DFT results

intermetallic CaLiScIn (space group F4̄3m, #216) was studied in MS2, where its electronic DOS in a window of about ±0.2 eV centered on the Fermi energy equals 0.669 states/eV per atom and its Fermi velocity averaged over the Fermi surface equals 3.358 10⁵ m/s.
Within HISS, In₂Ga₅P₃As₄ (space group R3m, #160) is found to have a theoretical minimum vertical band gap of 1.740 eV.
HfSeTe (space group P3m1, #156) (+3% biaxial strain in the (0001) plane) was studied in HSE12s, where its theoretical energy band gap equals 0.77 eV.
ordered In₀.₅Ga₀.₅S (space group P2₁/m, #11) (+1.6% biaxial strain in the (010) plane) was studied in DFT (LDA), where its average volume per atom equals 26.0 Å³ per atom.
Zr4SiGe7 (space group Cm) was studied in PET-MAD-S 1.6 (machine-learned potential), where its transverse elastic wave velocity in the polycrystal equals 3.203 km s⁻¹ and its elastic Debye temperature θ_D equals 401.7 K.
intermetallic MgCuPdZn (space group F4̄3m, #216) was studied in DFT (PBEsol), where its electronic DOS in a window of about ±0.2 eV centered on the Fermi energy equals 0.324 states/eV per atom, its Fermi velocity averaged over the Fermi surface equals 10.57 10⁵ m/s, its G_Hill equals 27.23 GPa, its VRH-averaged elastic modulus E equals 75.78 GPa, its elastic stiffness c11 equals 122.3 GPa and its elastic stiffness c12 equals 113.9 GPa.
SrBiF5 (space group C2/c) was studied in SOGGA, where its heat of formation equals -3.06 eV atom⁻¹.
B₄P₂AsSb (space group Pmm2, #25) was studied in DFT (PBEsol), where its B_0 equals 143 GPa.
CsMg₄PAs₂ (space group P4/mmm, #123) (-2% biaxial strain in the (100) plane) was studied in DD-PBE0, where its theoretical minimum vertical band gap equals 2.028 eV.
Within DFT (PBEsol), intermetallic NbRuAl (space group Cmcm, #63) (on the lattice of ZrRuAl) is found to have an electronic DOS in a window of about ±0.2 eV centered on the Fermi energy of 0.584 states/eV per atom, an isotropically averaged Drude plasma energy of 3.968 eV and a ρ_0λ averaged over transport directions of 14.42 10⁻¹⁶ Ω m².
ordered Rb₀.₅Cs₀.₅ScSe₂ (space group P6̄m2, #187) was studied in DFT (LDA), where its theoretical minimum vertical band gap equals 1.923 eV.
Within PET-MAD-S 1.6 (machine-learned potential), the hafnium tantalum gallium carbide HfTaGaC (space group P3̄m1, #164) (+0.5% biaxial strain in the (11-20) plane) is found to have a min. optical phonon freq. at Γ (imag. as negative) of 58.17 cm-1.